Computed values

With transition-state theory on ωB97M-V//PBE0-D3(BJ), we obtain for the gas-phase reaction In(OtBu)3 + H2O → In(OH)(OtBu)2 + tBuOH (remark: not checked against measurements; the saddle lies below the separated products; the reactants first form a complex; the barrier from the reactants' complex may be much higher; at the collision or kT/h limit) a log10(k$_{obs}$/s⁻¹) under pseudo-first-order conditions, 100 Pa co-reactant, 300 °C of 6.9. With r²SCAN+rVV10, we obtain for the reaction W(CO)5* → W(CO)4* + CO* (further dissociation; following W(CO)6 → W(CO)5* + CO*; the grafted W is bonded to four Mo of the surface) on adsorbate-free Mo(110) (A = 1.12 nm² per surface cell) (remark: not checked against measurements; the initial surface has a lower form) a reaction energy, E(products) − E(reactants) of 0.27 eV and a ΔE$_{rxn}$, product at the best site found of -0.14 eV. With optB88-vdW//rev-vdW-DF2, we obtain for SiBr$_{2}$CH$_{3}$(ads) → CH$_{3}$(ads) + SiBr$_{2}$(ads) on TiSi(210) (Si termination, cell axes b < c < a) (remark: the same calculation in rev-vdW-DF2 missed its lab check) an E$_{TS}$ − E$_{IS}$, with the adsorbed reactant as initial state of 1.40 eV. With PBEsol, we obtain for wurtzite Al0.75Sc0.25N with Ga on 8.33% of the cation sites ((0001) film at -3% biaxial strain, one quasi-random Al32Sc12Ga4N48 cell, lowest unconstrained path found for polarization reversal in 48 formula units) (remark: not checked against measurements) an energy barrier to polarisation reversal, ΔE$_{b}$ of 83.5 meV per formula unit. Calculations on one F atom replacing one O atom in a-InGaZnO$_{4}$ cooled at a rate of 270 K ps⁻¹ (O site originally coordinated by Zn (1.93 Å) and two In (2.06 and 2.13 Å)) with HSE06 (relaxed in HSE06) (remark: a learned potential made the glass; not checked against measurements; one site in one model) yield a (+/−) transition level below the conduction band of -1.04 eV. Calculations on the gas-phase dissociative ionization e⁻ + Ni(C2Me2)(CO)2 → Ni(CO)2⁺ + MeC≡CMe + 2 e⁻ (C2Me2: 2-butyne) with ωB97M-V//ωB97X-D3(BJ) (remark: not checked against measurements; far from the other functionals) yield a thermochemical reaction threshold ΔE(0 K) of 8.71 eV. With ωB97X-D3(BJ), we obtain for gaseous Pd(allyl)2 (name: bis(allyl)palladium) a Hirshfeld atomic charge of Pd of 0.54 e and a Hirshfeld charge on each allyl ligand of -0.27 e. Calculations on an O atom (neighbours Ga at 1.91 Å (which has 4 O), Ga at 1.95 Å (5 O), Zn at 2.20 Å (5 O), In at 2.33 Å (6 O)) in amorphous In-Ga-Zn oxide (In:Ga:Zn = 1:3:2) (defect-free, quenched sample 1, 1 eV broadening, energy scale calibrated to ZnO's measured peak) with r²SCAN with half a core hole (remark: such values missed their lab check; a learned potential made the glass) yield an O K-edge absorption onset at a cross section of 0.25 Mb of 532.31 eV, a centroid energy of the O K-edge absorption spectrum between 528 and 548 eV of 538.64 eV, an oxygen K-edge absorption peak energy (1st of 4 peaks) of 534.7 eV, an O K-edge XAS peak position (peak 2 of 4) of 537.1 eV, an O K-edge XAS peak energy E$_{peak}$ (3rd of 4) of 539.8 eV and an energy of the 4th of 4 peaks in the oxygen K-edge X-ray absorption spectrum of 545.6 eV. With ωB97X-D3(BJ), we obtain for gaseous IrOBr3 (name: tribromooxoiridium) a ZPVE of 0.159 eV, a harmonic frequency of the softest vibrational mode of 54 cm⁻¹ and a highest vibrational frequency in the harmonic approximation of 1036 cm⁻¹. Calculations on gaseous SnCl2(AsH3) (name: (arsine)dichlorotin) with ωB97M-V//ωB97X-D3(BJ) yield a Sn 5p component of the MO hosting the attached electron after dissociation of the anion of 81 %, a Cl 3p component of the MO hosting the attached electron after dissociation of the anion of 9 %, a H 1s component of the MO hosting the attached electron after dissociation of the anion of 4 % and an RMS radius of the excess-electron orbital in the fragmented anion of 2.2 Å. Calculations on the neutral complex [Sn(C$_{2}$H$_{4}$NO$_{2}$)(OH)$_{3}$(H$_{2}$O)] in water (distorted octahedral, singlet, ligand bound by 1 amine N and 1 carboxyl O; ligand, in any protonation state: glycinate) with B3LYP-D4/C-PCM with no outer waters yield a harmonic wavenumber of the highest-frequency mode of 3803 cm⁻¹. Calculations on a hydroxyl's H at interstitial H (charge -1; with two electrons trapped on metals) in amorphous In-Ga-O with In:Ga = 1:2 with HSE06 on r²SCAN geometries (remark: such values missed their lab check, which had only other elements; a learned potential made the glass; some sites may ionize in a larger cell; most sites include a lasting rearrangement of the glass; most sites are probably less stable than at charge +1) yield an average absolute value of C_Q(²H) across 8 sites of 0.260 MHz, a ²H quadrupole coupling e²qQ/h (C_Q), smallest magnitude among 8 sites of 0.220 MHz, a maximum magnitude of the ²H quadrupolar coupling constant C_Q over 8 sites of 0.295 MHz and a spread (1 s.d.) in the absolute value of the nuclear quadrupole coupling constant C_Q of ²H among 8 sites of 0.024 MHz. Calculations on SrTiO$_{3}$ (perovskite, 8 f.u. cell, 4 Ca in place of Sr) ((110) layer, ε$_{biaxial}$ = +2%, one quasi-random configuration, SG P1, pseudocubic setting with a ≤ b) with LDA (remark: not checked against measurements; the perovskite cell's tilts and polarity may come from its cation order; for one orientation of the dopants) yield a mean metal–anion–metal bridging angle between octahedra of 160.2 degrees and a largest departure of a unit-cell angle from 90° of 1.8 degrees. Calculations on the reaction HexSH → C6H13S* + H* (by S-H scission, on the surface's metal atoms; HexSH = hexanethiol) on bare TiN(100) (1.16 nm² cell) with RPBE//r²SCAN+rVV10 (remark: not checked against measurements) yield a reaction energy with the products still adsorbed and the surface annealed, referenced to the separated reactants of 0.21 eV. Calculations on a bilayer of PtSSe (S-Pt-Se from the bottom) on H-MoTe2 in AbA AcB stacking (stacking listed bottom to top, anions in uppercase, layers strained to a common in-plane lattice constant) with LDA (remark: not checked against measurements) yield an E − E(AbA BaC) of 100.15 meV per unit cell, a distance from the top atomic plane of the lower layer to the bottom atomic plane of the upper layer of 3.805 Å and a potential step (top vacuum minus bottom vacuum) of 477.7 mV. With CCSD(T)//PBE0-D3(BJ), we obtain for the gas-phase reaction Sr(allyl)2 → Sr(allyl) + allyl (remark: not checked against measurements; the program warned about an electronic state) a BDE_298 of 236.2 kJ mol⁻¹.